Calculated properties

Calculations on a (11-20)-oriented Ga2SbBi surface (R3m, #160) (8.9 Å film) with GGA-PBE yield an IP of 4.3 eV.
With GGA-PBE, we obtain for Pd2GeSi (Pmc21, #26) (remark: doubtful: it includes the strain energy of another functional's geometry) a heat of formation of -0.4 eV atom⁻¹.
With GGA-PBEsol, we obtain for HfZrTi2O8 (P1, #1) (remark: doubtful: the pseudopotential, basis or grid may have caused an error) a mean atomic volume of 11 Å^3/atom.
Calculations on neutral P on the B site (next to 5 B and 1 P) in B6P (R-3m, #166) (28-atom cell, P-rich) with PBE+D3(BJ) (remark: doubtful: it includes the strain energy of another functional's geometry) yield a defect formation enthalpy ΔHf of 4.6 eV.